Computed values

According to SevenNet-l3i5 (machine-learned potential), Al2BiSbO8 (Immm) has a Voigt–Reuss–Hill shear modulus of 94.26 GPa, an E_Hill of 240.3 GPa, an ω_max(Γ) of the simulation cell of 716.2 1/cm, a ΔH_mix relative to AlBiO₄ (Cmmm) and AlSbO₄ (Cmmm) of 8.381 meV atom⁻¹, a polycrystalline Poisson's ratio ν (Hill average) of 0.275 and a longitudinal sound velocity vl (polycrystalline) of 6.883 km s⁻¹.
According to SevenNet-0 (machine-learned potential), AgCuGa intermetallic (P6̄m2, #187) has a Voigt–Reuss–Hill shear modulus of 12.43 GPa, an E_Hill of 35.66 GPa, an elastic constant C11 of 131.6 GPa, an elastic constant C12 of 100.4 GPa, an elastic constant C13 of 73.76 GPa and an elastic constant C33 of 91.93 GPa.
At the PET-OMAD-S (machine-learned potential) level, CuMg2AlS4 (I-4) shows a Voigt–Reuss–Hill shear modulus of 23.85 GPa, an E_Hill of 64.19 GPa, an elastic constant C11 of 90.01 GPa, an elastic constant C12 of 59.68 GPa, an elastic constant C13 of 59.71 GPa and an elastic constant C33 of 86.15 GPa.
At the Stillinger-Weber (force field) level, CdHg₄SSeTe₃ (Cm, #8) shows a Voigt–Reuss–Hill shear modulus of 18.04 GPa, an E_Hill of 48.05 GPa, an ω_max(Γ) of the simulation cell of 341.2 1/cm, a ΔH_mix relative to Cd₅SSeTe₃ (Cm) and Hg₅SSeTe₃ (Cm) of -8.476 meV atom⁻¹, a polycrystalline Poisson's ratio ν (Hill average) of 0.332 and a longitudinal sound velocity vl (polycrystalline) of 3.061 km s⁻¹.
At the DFT-LDA level, the rubidium sodium platinum hydride RbNaPtH₂ (R3m, #160) shows a Voigt–Reuss–Hill shear modulus of 4.18 GPa, an E_Hill of 11.40 GPa, an elastic constant C11 of 27.32 GPa, an elastic constant C12 of 17.79 GPa and an elastic constant C13 of 10.58 GPa.
At the PET-MAD-S 1.6 (machine-learned potential) level, the lutetium scandium aluminum sulfide LuScAl₄S₈ (C2/m, #12) shows a Voigt–Reuss–Hill shear modulus of 31.14 GPa, an E_Hill of 82.21 GPa, a polycrystalline Poisson's ratio ν (Hill average) of 0.320, a longitudinal sound velocity vl (polycrystalline) of 5.796 km s⁻¹, a S-wave velocity of the polycrystalline material of 2.983 km s⁻¹ and a Debye temperature ΘD from the average sound velocity of 367.6 K.
According to MACE-MPA-0+D3(BJ) (machine-learned potential), Rb₂K₂Sr₃CaBi₄ (Fmm2, #42) has a Voigt–Reuss–Hill shear modulus of 8.01 GPa, an E_Hill of 20.92 GPa, a polycrystalline Poisson's ratio ν (Hill average) of 0.305, a longitudinal sound velocity vl (polycrystalline) of 2.496 km s⁻¹, a S-wave velocity of the polycrystalline material of 1.322 km s⁻¹ and a Debye temperature ΘD from the average sound velocity of 126.7 K.
According to PET-MAD-S 1.6 (machine-learned potential), Cu₂MgSiSe₂Te₂ (C2, #5) has a Voigt–Reuss–Hill shear modulus of 22.61 GPa, an E_Hill of 59.91 GPa, a polycrystalline Poisson's ratio ν (Hill average) of 0.325, a longitudinal sound velocity vl (polycrystalline) of 4.185 km s⁻¹, a S-wave velocity of the polycrystalline material of 2.132 km s⁻¹ and a Debye temperature ΘD from the average sound velocity of 244.2 K.
At the PET-OMat-S (machine-learned potential) level, Sr₂LaAl₉ intermetallic (R3̄m, #166) shows a Voigt–Reuss–Hill shear modulus of 37.44 GPa, an E_Hill of 92.13 GPa, an elastic constant C11 of 107.1 GPa, an elastic constant C12 of 31.13 GPa, an elastic constant C13 of 28.24 GPa and an elastic constant C33 of 123.9 GPa.
At the PET-OMat-S (machine-learned potential) level, MgNbRh₂ intermetallic (P4/mmm, #123) shows a Voigt–Reuss–Hill shear modulus of 53.72 GPa, an E_Hill of 141.7 GPa, an elastic constant C11 of 188.3 GPa, an elastic constant C12 of 106.4 GPa, an elastic constant C13 of 105.0 GPa and an elastic constant C33 of 167.1 GPa.
According to PET-OMat-S (machine-learned potential), La4Pt (P2/m) has a Voigt–Reuss–Hill shear modulus of 11.18 GPa, an E_Hill of 29.63 GPa, a polycrystalline Poisson's ratio ν (Hill average) of 0.325, a longitudinal sound velocity vl (polycrystalline) of 2.486 km s⁻¹, a S-wave velocity of the polycrystalline material of 1.265 km s⁻¹ and a Debye temperature ΘD from the average sound velocity of 128.2 K.
According to PET-OMAD-S (machine-learned potential), the strontium zinc copper germanide SrZnCuGe₂ (I4̄m2, #119) has a Voigt–Reuss–Hill shear modulus of 34.74 GPa, an E_Hill of 89.19 GPa, an elastic constant C11 of 127.3 GPa, an elastic constant C12 of 27.68 GPa, an elastic constant C13 of 47.08 GPa and an elastic constant C33 of 120.4 GPa.
At the PET-OMAD-S (machine-learned potential) level, SrTaNO2 (I4cm) shows a Voigt–Reuss–Hill shear modulus of 102.0 GPa, an E_Hill of 248.5 GPa, an elastic constant C11 of 287.2 GPa, an elastic constant C12 of 93.70 GPa, an elastic constant C13 of 90.50 GPa and an elastic constant C33 of 213.8 GPa.
At the PET-MAD-S 1.6 (machine-learned potential) level, AgAu₅Zn₂ intermetallic (I4/mmm, #139) shows a Voigt–Reuss–Hill shear modulus of 18.21 GPa, an E_Hill of 51.73 GPa, an elastic constant C11 of 121.4 GPa, an elastic constant C12 of 97.49 GPa, an elastic constant C13 of 102.7 GPa and an elastic constant C33 of 125.8 GPa.
According to PET-OMAD-S (machine-learned potential), V₂In intermetallic (I4/mmm, #139) has a Voigt–Reuss–Hill shear modulus of 68.95 GPa, an E_Hill of 177.1 GPa, an elastic constant C11 of 204.3 GPa, an elastic constant C12 of 133.3 GPa, an elastic constant C13 of 87.78 GPa and an elastic constant C33 of 208.4 GPa.
At the SevenNet-0 (machine-learned potential) level, Ca4LaY3Zn4 (Cm) shows a Voigt–Reuss–Hill shear modulus of 13.59 GPa, an E_Hill of 36.34 GPa, an ω_max(Γ) of the simulation cell of 154.0 1/cm, a ΔH_mix relative to CaLaZn (I4mm) and CaYZn (I4mm) of 3.170 meV atom⁻¹, a polycrystalline Poisson's ratio ν (Hill average) of 0.337 and a longitudinal sound velocity vl (polycrystalline) of 3.720 km s⁻¹.
At the SevenNet-0 (machine-learned potential) level, Sn₂AsTe (R3̄m, #166) shows a Voigt–Reuss–Hill shear modulus of 22.94 GPa, an E_Hill of 57.42 GPa, an elastic constant C11 of 67.57 GPa, an elastic constant C12 of 15.00 GPa, an elastic constant C13 of 30.18 GPa and an elastic constant C33 of 62.26 GPa.
According to PET-OMat-S+D3(BJ) (machine-learned potential), ordered AlP₀.₅As₀.₅ (I4̄2d, #122) has a Voigt–Reuss–Hill shear modulus of 42.89 GPa, an E_Hill of 109.4 GPa, an elastic constant C11 of 119.0 GPa, an elastic constant C12 of 61.66 GPa, an elastic constant C13 of 62.23 GPa and an elastic constant C33 of 119.1 GPa.
At the PET-OMat-S (machine-learned potential) level, Y2Rh2In (Immm) shows a Voigt–Reuss–Hill shear modulus of 29.72 GPa, an E_Hill of 80.96 GPa, a polycrystalline Poisson's ratio ν (Hill average) of 0.362, a longitudinal sound velocity vl (polycrystalline) of 4.239 km s⁻¹, a S-wave velocity of the polycrystalline material of 1.970 km s⁻¹ and a Debye temperature ΘD from the average sound velocity of 237.1 K.
At the PET-OMAD-S (machine-learned potential) level, the yttrium scandium gallium nitride Y₂Sc₂GaN₅ (Immm, #71) (remark: doubtful: the cell is unstable against strain in DFT) shows a Voigt–Reuss–Hill shear modulus of 99.97 GPa, an E_Hill of 252.7 GPa, a polycrystalline Poisson's ratio ν (Hill average) of 0.264, a longitudinal sound velocity vl (polycrystalline) of 7.506 km s⁻¹, a S-wave velocity of the polycrystalline material of 4.252 km s⁻¹ and a Debye temperature ΘD from the average sound velocity of 610.9 K.
According to PET-OMat-S (machine-learned potential), Sc6Ag4AlIn (I4/mmm) has a Voigt–Reuss–Hill shear modulus of 28.71 GPa, an E_Hill of 76.52 GPa, an elastic constant C11 of 130.5 GPa, an elastic constant C12 of 30.03 GPa, an elastic constant C13 of 68.25 GPa and an elastic constant C33 of 91.47 GPa.
According to PET-MAD-S 1.6 (machine-learned potential), the barium gold silicide BaAu₃Si (Pm3̄m, #221) has a Voigt–Reuss–Hill shear modulus of 12.47 GPa, an E_Hill of 35.03 GPa, an E − E(I4mm) of 57.55 meV atom⁻¹ and a polycrystalline Poisson's ratio ν (Hill average) of 0.405.
At the PET-OMat-S (machine-learned potential) level, TiIrAgAl6 (P4mm) shows a Voigt–Reuss–Hill shear modulus of 31.71 GPa, an E_Hill of 85.28 GPa, an elastic constant C11 of 173.7 GPa, an elastic constant C12 of 15.88 GPa, an elastic constant C13 of 78.38 GPa and an elastic constant C33 of 134.1 GPa.
At the PET-OMAD-S (machine-learned potential) level, ZnInAlSeS₃ (P1, #1) shows a Voigt–Reuss–Hill shear modulus of 23.03 GPa, an E_Hill of 58.04 GPa, an ω_max(Γ) of the simulation cell of 433.2 1/cm, a ΔH_mix relative to ZnInAlS₄ (I4̄) and ZnInAlSe₄ (I4̄) of 2.604 meV atom⁻¹, a polycrystalline Poisson's ratio ν (Hill average) of 0.260 and a longitudinal sound velocity vl (polycrystalline) of 4.232 km s⁻¹.